Formula & Case & Functional & Remark & Lower bound on log10 of the ratio of uptake rates, Co(0001) to SiO2, at 250 °C & Lower bound on log10 of the ratio of uptake rates, Co(0001) to SiO2, at 350 °C & Upper limit of the common logarithm of the uptake rate on Co(0001) divided by that on SiO2, 250 °C & Upper limit of the common logarithm of the uptake rate on Co(0001) divided by that on SiO2, 350 °C \\
\hline
bare Co(0001) versus amorphous SiO2 with 4.1 OH per nm² & initial uptake of tricarbonyl(trimethylenemethane)ruthenium after the inhibitor ethanol (100 Pa; a layer with a one-molecule gap in each cell wherever it stays), precursor at 10 Pa & transition-state theory on optB88-vdW//r2SCAN+rVV10 (no better than guessing on published processes) & r2SCAN+rVV10 missed its lab check on sticking probabilities; first steps on ideal surfaces, not a film's selectivity; one patch of a glass that a learned potential made; the limits are for a further step that takes 1 s or no time; the reference surface relaxed to a lower form; the slab has a lower form; this approach missed its lab check on selectivity; uptake on Co(0001) is rough & -5.0 & -4.2 & -2.8 & -0.3 \\